Calculated properties

aqueous cleavage of the Si-H bond of Si(OSiH3)3-H (a cluster model of silicon's native oxide) by F⁻, extra explicit waters: 3, etchant: 1 M, mechanism: associative
functional: LC-ωPBE-D3(BJ)/SMD//B3LYP-D4
remark: this method missed its lab check; the change with temperature is unreliable
log10 of the Eyring rate constant per bond (s⁻¹) at 80 °C and 1 M etchant: -1.4

HF attack on Si(OH)3-CH2SiH3 (a cluster representing SiC or SiCO) in water leading to Si–C cleavage, 1 M etchant, +3 explicit H2O, dissociative route
functional: DLPNO-CCSD(T)/CBS//B3LYP-D4 plus ωB97M-V/SMD solvation
remark: this method missed its lab check; the change with temperature is unreliable
log10 of the Eyring rate constant per bond (s⁻¹) at 80 °C and 1 M etchant: -13.2

aqueous Ga(OH)2(H2O)-AsH2 + HF reaction (Ga–As cleavage, GaAs cluster model), microsolvated by 3 extra waters, 1 mol/L etchant, metal binds the entering ligand first
functional: DLPNO-CCSD(T)/CBS//B3LYP-D4 plus ωB97M-V/SMD solvation
remark: this method missed its lab check; the change with temperature is unreliable; the metal has fewer neighbors than in many solids, so may react far more easily than its film; the metal may hold too few waters; ωB97M-V's barriers on metals are below measured ones
log10 of the Eyring rate constant per bond (s⁻¹) at 80 °C and 1 M etchant: -0.1

attack of NH3(aq) that breaks the Si–N bond of Si(NHSiH3)2F-NHSiH3 (a cluster representing silicon nitride), extra explicit waters: 3, etchant: 1 M, mechanism: associative
functional: PBE0-D3(BJ)/SMD//B3LYP-D4
remark: this method missed its lab check; the change with temperature is unreliable; ωB97M-V's Si-N barriers are far below those from measured etch rates
log10 of the Eyring rate constant per bond (s⁻¹) at 80 °C and 1 M etchant: -1.2

aqueous-phase reaction of H3PO4 with GeH(GeH3)2–OH (germanium cluster model) that breaks the Ge–O bond, extra explicit waters: 3, etchant: 1 M, mechanism: associative
functional: ωB97M-V/C-PCM//B3LYP-D4
remark: this method missed its lab check; the change with temperature is unreliable; rough, as its top isn't a saddle
log10 of the Eyring rate constant per bond (s⁻¹) at 80 °C and 1 M etchant: 1.7
log10 of the Eyring rate constant per bond (s⁻¹) at 160 °C and 1 M etchant: 2.1

aqueous Zr-O scission with the HF/H3O⁺ pair as the etchant (ZrF3-OZr(OH)3 cluster for ZrO2), with 3 extra waters treated explicitly, 1 mol L⁻¹ preassembled etchant, metal first coordinates the incoming group
functional: LC-ωPBE-D3(BJ)/SMD//B3LYP-D4
remark: this method missed its lab check; the change with temperature is unreliable; the metal has fewer neighbors than in many solids, so may react far more easily than its film; the metal may hold too few waters; ωB97M-V's barriers on metals are below measured ones; forms with a further bridge, which can be much lower, were left out
base-10 logarithm of the per-bond Eyring rate in s⁻¹ at 80 °C and a pre-associated etchant concentration of 1 mol L⁻¹: 4.2

HF-assisted hydrolysis of the Si–O bond in the SiO2 cluster model SiF3-OSiH3 in aqueous solution, extra explicit waters: 3, etchant: 1 M, mechanism: associative
functional: LC-ωPBE-D3(BJ)/SMD//B3LYP-D4
remark: this method missed its lab check; the change with temperature is unreliable
log10 of the Eyring rate constant per bond (s⁻¹) at 80 °C and 1 M etchant: 4.2

aqueous cleavage of the Sn-O bond of Sn(CH3)(OH)2-OSn(OH)2CH3 (a cluster model of a tin-oxo resist) by acid hydrolysis with H3O⁺, with 3 extra water molecules treated explicitly, 1 mol L⁻¹ etchant, via hydrolysis
functional: r2SCAN-D4/SMD//B3LYP-D4
remark: this method missed its lab check; the change with temperature is unreliable; rough, as its top isn't a saddle; the metal has fewer neighbors than in many solids, so may react far more easily than its film; the metal may hold too few waters; ωB97M-V's barriers on metals are below measured ones; forms with a further bridge, which can be much lower, were left out
log10 of the Eyring rate constant per bond (s⁻¹) at 80 °C and 1 M etchant: 11.0
log10 of the Eyring rate constant per bond (s⁻¹) at 160 °C and 1 M etchant: 11.4

the aqueous cleavage of the Si-O bond of Si(NH2)2(OH)-OSiH3 (a cluster model of silicon oxynitride) by acid hydrolysis with H3O⁺, 3 further explicit waters, etchant at 1 mol/L, associative path
functional: LC-ωPBE-D3(BJ)/SMD//B3LYP-D4
remark: this method missed its lab check; the change with temperature is unreliable; probably overstates the barrier, as another protonated group would leave first
log10 of the Eyring rate constant per bond (s⁻¹) at 80 °C and 1 M etchant: 4.1
log10 of the Eyring rate constant per bond (s⁻¹) at 160 °C and 1 M etchant: 5.6

the aqueous cleavage of the Ge-O bond of Ge(OH)3-OSiH3 (a cluster model of SiGe's oxide) by acid hydrolysis with H3O⁺, 3 further explicit waters, etchant at 1 mol/L, associative path
functional: DLPNO-CCSD(T)/CBS//B3LYP-D4 plus ωB97M-V/SMD solvation
remark: this method missed its lab check; the change with temperature is unreliable; probably too high, as the hydronium must stay beside the bond
log10 of the Eyring rate constant per bond (s⁻¹) at 80 °C and 1 M etchant: 0.9
log10 of the Eyring rate constant per bond (s⁻¹) at 160 °C and 1 M etchant: 1.2

aqueous oxidation of the Si-H bond of Si(SiH3)2F-H (a cluster model of silicon) by H2O2 with HF, 3 extra explicit H2O, preassociated etchant at 1 mol/L, concerted oxidation
functional: PBE0-D3(BJ)/SMD//B3LYP-D4
remark: this method missed its lab check; the change with temperature is unreliable
base-10 logarithm of the per-bond Eyring rate in s⁻¹ at 80 °C and a pre-associated etchant concentration of 1 mol L⁻¹: -2.0

Si–O bond-breaking step in the wet etching of SiO2 (modeled by the Si(OH)2F-OSi(OH)3 cluster) by aqueous HF with H3PO4, 3 additional explicit water molecules, 1 M preassociated etchant, associative pathway
functional: LC-ωPBE-D3(BJ)/SMD//B3LYP-D4
remark: this method missed its lab check; the change with temperature is unreliable
base-10 logarithm of the per-bond Eyring rate in s⁻¹ at 80 °C and a pre-associated etchant concentration of 1 mol L⁻¹: 3.7
base-10 logarithm of the per-bond Eyring rate in s⁻¹ at 160 °C and a pre-associated etchant concentration of 1 mol L⁻¹: 3.0